At the r²SCAN+rVV10//rev-vdW-DF2 level, the dissociation of adsorbed CH₃CH(C)NCHCNC(CH₂)CH₂ into adsorbed CH₃CH(C)NCHCNC(CH)CH₂ and H on Ni(111) (remark: the same calculation in rev-vdW-DF2 missed its lab check) shows an activation barrier from the adsorbed reactant of 1.20 eV.
According to optB88-vdW//rev-vdW-DF2, hydrogen loss from adsorbed SiHBr (SiHBr* → SiBr* + H*) on the Si/Ti-terminated C54-TiSi₂(131) slab with bulk axes a < b < c (remark: the same calculation in rev-vdW-DF2 missed its lab check; further bonds break past the saddle; the top lies below the separated reactants or products) has an activation barrier from the adsorbed reactant of 0.33 eV.
At the optB88-vdW//rev-vdW-DF2 level, the reaction CCCHCHCCO* → CCHCHCC* + CO* on Mo(111) (remark: the same calculation in rev-vdW-DF2 missed its lab check; the saddle has no imaginary mode on a rigid slab) shows an activation barrier from the adsorbed reactant of 0.68 eV.
At the optB88-vdW//rev-vdW-DF2 level, dissociation of adsorbed cyclo[CCCH₂CH₂CCCH₂CH] into cyclo[CCCH₂CH₂CCCHCH]* and H* on Ru(0001) (remark: the same calculation in rev-vdW-DF2 missed its lab check) shows an activation barrier from the adsorbed reactant of 0.84 eV.